Simulation summary

formula; symmetry; system; method; remark; energy relative to the Pbcn phase [meV atom⁻¹]
CSe2; P4_2/mnm; started as P41212; rVV10; -; 7.61
cubic TiO2; Fm-3m; -; rSCAN; doubtful: it includes the strain energy of another functional's geometry; 274.9
fluorite ZrO2; -; -; PBEsol; -; -6.77